Task: estimate the r2SCAN ΔSCF result for an In atom (neighbours O at 2.05, 2.07, 2.13, 2.13 and 2.17 Å; nearest metal Ga at 2.94 Å; 2.67 Å from the defect) at interstitial H (charge +1; as a hydroxyl; nearest metals In at 2.6 Å, In at 2.7 Å, Zn at 2.8 Å, Zn at 3.0 Å and In at 3.1 Å) in amorphous InGaZnO4 of low density (5.53 g/cm³) (remark: not checked against measurements; a learned potential made the glass; without the cell's charged background, about 0.2 eV higher per unit of positive charge).
Answer: core-level In 3d binding-energy shift (relative to its element's mean in the defect-free film) 0.26 eV